r2SCAN+rVV10 predicts that zb-GaN:Mg,Ge with Mg on 12.5% and Ge on 12.5% of cation sites (stress-free, one quasi-random Ga36Mg6Ge6N48 cell) has an effective coordination number of Ga of 4.0, an average first-shell bond length of Ga of 1.944 angstrom, an effective coordination number of Ge of 3.9, an average first-shell bond length of Ge of 1.876 angstrom, an effective coordination number of Mg of 4.0 and an average first-shell bond length of Mg of 2.036 angstrom.